DFT-HSE06 run on Sr2PdNpO6 (C2/m, No. 12) finished: calculated Eg^dir = 2.58 eV
r²SCAN+U shifted to the HSE06 gap run on RbMn3O6 (C2/m, No. 12) finished: long-wavelength index of refraction = 2.03, ε_inf = 4.10, refractive index n (λ = 589 nm) = 2.11, zero-frequency electronic birefringence Δn(0) = 0.356, 589 nm birefringence = 0.421, energy at which direct absorption first reaches 1 per micrometre = 2.70 eV
r²SCAN shifted to the HSE06 gap run on barylite-1O (BaBe2Si2O7) finished: refractive index along the a axis at 589 nm = 1.68, refractive index for 589 nm light polarised parallel to the b-axis = 1.69, RI at 589 nm (along c) = 1.69 [measured: BaBe2Si2O7 (barylite, orthorhombic): refractive index = 1.7 (at 589 nm, single value)]
DFT-r2SCAN run on InRhF6 (R-3) finished: electron band mass = 2.20 m0
DFT-r2SCAN run on PdPtZn6 (P4/mmm, No. 123) finished: shortest Pt–Zn distance = 2.69 Å, minimum Zn–Zn interatomic distance = 2.69 Å, shortest Pd–Zn distance = 2.70 Å
DFT-r2SCAN run on Pr3Si2S8I (C2/c, No. 15) finished: C46 = -2.0 GPa
DFT-r2SCAN run on CaRh2GeSi (I4mm, No. 107) finished: formation enthalpy = -0.96 eV/atom
r²SCAN with spin–orbit coupling run on LaCdSbO (P4/nmm, No. 129) finished: hole-band spin splitting = 0.00 meV, valence-band spin-splitting coefficient α = 0.00 eV Å, conduction-band spin splitting = 0.00 meV, conduction-band spin-splitting constant α = 0.00 eV Å
r²SCAN+rVV10 run on Ba6Sn2OS (Fm-3m, No. 225) finished: average Bader volume per Ba atom = 30.8 Å^3, average Bader volume per Sn atom = 67.7 Å^3, average Bader volume per O atom = 15.8 Å^3, average Bader volume per S atom = 30.0 Å^3
r²SCAN+U run on TlHgUBr6 (P-31c, No. 163) finished: energy above the hull (EAH) = 130 meV per atom, volumetric mass density = 4.88 g/cc
DFT-r2SCAN run on TlNbO(P2O7) (P2_1/c, No. 14) finished: G-modulus = 24.8 GPa, Young's modulus = 59.9 GPa, negative ratio of transverse to axial strain = 0.21, volumetric mass density = 4.42 g/cc, bulk modulus under hydrostatic loading = 31.6 GPa, universal anisotropy = 1.4
r²SCAN with spin–orbit coupling run on Na2Zn2TeO6 (C2/m) finished: hole-band spin splitting = 0.00 meV, valence-band spin-splitting coefficient α = 0.00 eV Å, conduction-band spin splitting = 0.00 meV, conduction-band spin-splitting constant α = 0.00 eV Å
DFT-r2SCAN run on Li2AgAl (F-43m) finished: G-modulus = 30.3 GPa, Young's modulus = 76.6 GPa, negative ratio of transverse to axial strain = 0.26, volumetric mass density = 4.00 g/cc, bulk modulus under hydrostatic loading = 53.8 GPa, universal anisotropy = 2.4
r²SCAN+U run on PuVO5 (C2/c, No. 15) finished: μ_Pu = 2.71 Bohr magnetons
r²SCAN+rVV10 run on C12H12Cl2CuN4O10 (P-1, No. 2) finished: C45 = 1.3 GPa, C46 = -0.4 GPa, C56 = -1.5 GPa
DFT-r2SCAN run on Sr3Ni2Ga3 (C2/m) finished: calculated energy band gap = 0.00 eV
DFT-r2SCAN run on HfZrFeSi2 (C2/m, No. 12) finished: average Bader volume per Hf atom = 14.0 Å^3, average Bader volume per Zr atom = 15.3 Å^3, average Bader volume per Fe atom = 13.7 Å^3, average Bader volume per Si atom = 18.4 Å^3
DFT-HSE06 run on C26H34N8NiO6S2 (P-1) finished: calculated Eg^dir = 2.85 eV
DFT-r2SCAN run on LiIrIn2 (Fm-3m, No. 225) finished: bulk modulus = 118 GPa
r²SCAN+rVV10 shifted to the HSE06 gap run on SrAuSbTe3 (P21/m) finished: long-wavelength index of refraction = 3.81, ε_inf = 14.6, refractive index n (λ = 589 nm) = 4.85, zero-frequency electronic birefringence Δn(0) = 0.208, 589 nm birefringence = 0.362, energy at which direct absorption first reaches 1 per micrometre = 1.38 eV
DFT-r2SCAN run on LaCoSn5 (P4/mmm, No. 123) finished: average partial charge on lanthanum by Bader partitioning = 1.36 e, average partial charge on cobalt by Bader partitioning = -0.27 e, average partial charge on tin by Bader partitioning = -0.22 e
DFT-r2SCAN run on Y2CoAl4Ge2 (I4/mmm, No. 139) (remark: metallic, and in good metals electrons carry most of the heat) finished: electronic thermal conductivity κe at 300 K estimated using the Wiedemann-Franz law = 35 W/(m·K), Pugh's ductility index (B/G) = 1.35, vl = 6.30 km/s, sound velocity vT (shear mode) = 3.85 km/s, average sound speed v_avg = 4.25 km/s, Debye temperature (ΘD) = 480 K, minimum lattice thermal conductivity = 1.1 W/(m·K)
DFT-r2SCAN run on YMn2B2 (C2/c, No. 15) finished: saturation magnetic polarisation Js = 0.91 T, spin polarization at the Fermi level = -21 %
DFT-r2SCAN run on La3PdZn2 (P4/mmm, No. 123) finished: net spin moment = 0.03 Bohr magnetons per atom